First-principles data

We ran HSE06 on Zn2Mn3O8 (zinc manganese oxide) (space group P6_3mc, no. 186) and found that its enthalpy of formation is -1.6 eV/atom.

We ran r2SCAN+rVV10 on Sn6PbGeTe8 (space group Fm-3m, no. 225) and found that its enthalpy of formation is -0.3 eV/atom.

When intermetallic Zr4V2W3Re3 (space group R-3m, no. 166) is calculated with r2SCAN, the enthalpy of formation is -0.3 eV/atom.

When Pa3SbN4 (space group R-3m, no. 166) is calculated with r2SCAN, the enthalpy of formation is -1.8 eV/atom.

When CuMg3AlTe5 (space group P1) is calculated with r2SCAN+rVV10, the enthalpy of formation is -0.8 eV/atom.

When Ta9Cu2BiAg8Cs20Te40 (space group F222, no. 22) is calculated with r2SCAN+rVV10, the enthalpy of formation is -0.8 eV/atom.

We ran r2SCAN+rVV10 on Y5CaSi6Te18 (space group P1, no. 1) and found that its enthalpy of formation is -0.9 eV/atom.

When W4Ta5CsSi18N36 (space group P-6, no. 174) is calculated with PBEsol, the enthalpy of formation is -1.1 eV/atom.

We ran r2SCAN on Ca2PtSi (space group Cmcm) and found that its enthalpy of formation is -0.8 eV/atom.

We ran HSE06+D3 on Be4BO4N (space group R3m, no. 160) and found that its enthalpy of formation is -2.5 eV/atom.

When Ga3Mo3Ge2As (space group Fdd2, no. 43) is calculated with r2SCAN+rVV10, the enthalpy of formation is -0.2 eV/atom.

We ran r2SCAN on PdIr5RhMn5V (space group I4mm, no. 107) and found that its enthalpy of formation is -0.4 eV/atom.

We ran r2SCAN+rVV10 on TlGaTe2 (thallium gallium telluride) (space group I-42d, no. 122) and found that its enthalpy of formation is -0.4 eV/atom.

When LaWN3 (lanthanum tungsten nitride) (space group C2/c, no. 15) is calculated with HSE06, the enthalpy of formation is -1.0 eV/atom.

We ran r2SCAN on Rb2CuCl3 (rubidium copper chloride) (space group Pnma, no. 62) and found that its enthalpy of formation is -1.7 eV/atom.

When Zr3NS4 (space group R-3m, no. 166) is calculated with r2SCAN, the enthalpy of formation is -1.7 eV/atom.

We ran HSE06 on GaMn4Cu7SrGe3Se16 (space group P1, no. 1) and found that its enthalpy of formation is -0.6 eV/atom.

We ran r2SCAN+rVV10 on ordered Mg0.2Cd0.8S (space group I-4, no. 82) and found that its enthalpy of formation is -1.0 eV/atom.

We ran r2SCAN+rVV10 on ordered GeSe0.75S0.25 (space group Pm, no. 6) and found that its enthalpy of formation is -0.2 eV/atom.

When Ba3GeI2 (space group C2/m, no. 12) is calculated with r2SCAN+rVV10, the enthalpy of formation is -1.4 eV/atom.

When Al5KO2N4 (space group I-4m2, no. 119) is calculated with r2SCAN+rVV10, the enthalpy of formation is -2.0 eV/atom.

We ran r2SCAN+rVV10 on Al4In2As6H (space group P1, no. 1) and found that its enthalpy of formation is -0.3 eV/atom.

When Sr3WO6 (strontium tungsten oxide) (space group R-3, no. 148) is calculated with r2SCANh, the enthalpy of formation is -3.0 eV/atom.

When InBeHgCuTe4 (space group I-4, no. 82) is calculated with HSE06, the enthalpy of formation is -0.4 eV/atom.

When K2Cu2TiS4 (potassium copper titanium sulfide) (space group P4_2/mcm, no. 132) is calculated with r2SCAN, the enthalpy of formation is -1.2 eV/atom.

When intermetallic RhCu2Be3 (space group P4/mmm, no. 123) is calculated with r2SCAN, the enthalpy of formation is -0.3 eV/atom.

When Ti3Au2N2 (titanium gold nitride) (space group R-3m, no. 166) is calculated with r2SCAN, the enthalpy of formation is -1.2 eV/atom.

We ran HSE06 on Zn2Br2ClF (space group Cmc21) and found that its enthalpy of formation is -1.4 eV/atom.

We ran r2SCAN on LaAl3C3 (lanthanum aluminum carbide) (space group Pnma, no. 62) and found that its enthalpy of formation is -0.3 eV/atom.

When K29Li3Si32 (potassium lithium silicide) (space group R-3, no. 148) (spin-unpolarized) is calculated with r2SCAN+rVV10, the enthalpy of formation is -0.1 eV/atom.

When LuScAl2O6 (lutetium scandium aluminum oxide) (space group Pmn2_1, no. 31) is calculated with HSE06, the enthalpy of formation is -3.4 eV/atom.

We ran r2SCAN on CIPS (InCuP2S6) (space group Cc, no. 9) and found that its enthalpy of formation is -0.4 eV/atom.